DFT results

We ran PBEsol on rescaled r2SCAN geometries on a freestanding [100]-oriented nanowire, 0.83 nm in diameter, of AuAl₂ (purple plague) (Fm3̄m) (18 atoms per repeat, as Al12Au6) (remark: this method missed its lab check on elements' work functions) and found that its work function is 4.21 eV.